DFT results

- PtSn$_3$Se$_8$ (C2/m, no. 12), two-dimensional structure, 2 layers: LAK calculated smallest direct gap 1.275 eV
- CsRbGeF6 (F-43m): SevenNet-0 (machine-learned potential) shear modulus (Hill average) 5.79 GPa, Young's modulus (Hill average) 15.40 GPa, highest zone-centre vibration of the computed cell 543.1 cm⁻¹, energy of mixing from Rb2GeF6 and Cs2GeF6 in the Fm-3m structure 5.165 meV/atom, Poisson's ratio (Hill average) 0.329, longitudinal speed of sound in a polycrystal 2.481 km/s
- GeSSe (P3m1, no. 156), two-dimensional structure, 1 layer: PBE+D3(BJ) cleavage energy 0.37 J/m2
- ZrHfO4 (Pmmn): MACE-MPA-0 (machine-learned potential) energy of formation -3.59 eV/atom
- Ga$_3$InAl$_2$P$_6$ (Cm, no. 8): HSE06 hybrid DFT calculated band gap 1.25 eV
- LaGe$_2$NbO$_8$ (I$\bar{4}$m2, no. 119): r2SCAN meta-GGA energy of formation -2.47 eV/atom
- Al$_4$GaP$_2$Sb$_3$ (R3m, no. 160): GGA-PBEsol volume 25.4 Å³/atom
- ordered Ge$_{1.5}$Si$_{1.5}$N$_4$ (P$\bar{6}$, no. 174), $\mathrm{C_{N}}$ center (next to 3 Si), 1 in 16: SevenNet-0 (machine-learned potential) substitution energy 3.28 eV